Computed values

We ran DFT (r2SCAN) on Hf4Rh7Ge6 in Im-3m, #229 and found that its atomic volume is 15.7 Å³ per atom.

We ran DFT (r2SCAN) on Be2InO2(PO4) in C2/c and found that its nearest-neighbour bond length d(P–O) is 1.51 Å, its nearest-neighbour bond length d(Be–O) is 1.57 Å and its nearest-neighbour bond length d(In–O) is 2.14 Å.

We ran r2SCAN+rVV10 on Sr2CaAsCl3 in P4/mmm, #123 and found that its effective mass of holes in the a–b plane is 0.39 m0 and its hole effective mass along c is 0.90 m0.

We ran DFT (r2SCAN) on Sr2Pt2O7 in Fd-3m, #227 and found that its Pt-site μ_spin magnitude (incl. SOC) is 0.02 μB and its net spin magnetic moment including spin–orbit interaction is 0.35 μB per formula unit.